{"compound": "amorphous InGaZnO4 cooled from the melt at 270 K/ps", "system": "In atom (with a share of the trapped electrons; neighbours O at 2.12, 2.17, 2.24 and 2.29 Å; nearest metal Zn at 2.60 Å; 1.85 Å from the defect) at an O vacancy (charge 0; the missing O was bonded to 2 In, 1 Ga and 1 Zn; nearest metals Zn at 1.8 Å, In at 1.9 Å, In at 2.7 Å, Ga at 3.3 Å and Ga at 3.5 Å)", "method": "HSE06 ΔSCF on r2SCAN geometries", "remark": "not checked against measurements; a learned potential made the glass; includes a lasting rearrangement of the glass", "ΔBE(In 3d) relative to the In mean in the defect-free film [eV]": -0.83}